Simulation summary

| formula | space group | system | theory | remark | result | lab value |
|---|---|---|---|---|---|---|
| CsLiTeO4 | F-43m | - | PBEsol | - | formation energy -1.4 eV/atom | - |
| In2Al2AsSb3 | Pmm2 | - | rev-vdW-DF2 | doubtful: the gap is so narrow that the bands may be inverted | mean electron effective mass 0.03 m_e | - |
| PbTe | P42/mnm | lattice fixed to that of HgTe | LDA | - | lowest optical phonon at the zone centre (negative if imaginary) -62.58 cm⁻¹ | - |
| YGaI4 | C2/m | - | TPSS | doubtful: it includes the strain energy of another functional's geometry | formation energy -1.2 eV/atom | - |
| SrMg2SbBi | P3m1 | on the lattice of BaMg2SbBi | r2SCAN | - | mean distance to the nearest neighbour 3.062 Å; mean distance from the Sr site to its 6 nearest neighbours 3.523 Å | - |
| HfO2 | Pca21 | - | DSH | - | calculated band gap 6.9 eV | HfO2 (phase not stated): band gap = 6.0 eV |
| Zr4InGeN2 | P-6m2 | - | vdW-DF3-opt2 | - | density of states within about 0.2 eV of the Fermi level 0.442 states/eV per atom | - |
| GeN3Cl | P21/m | - | WC | doubtful | hole mass (harmonic mean over directions) 1.147 m_e | - |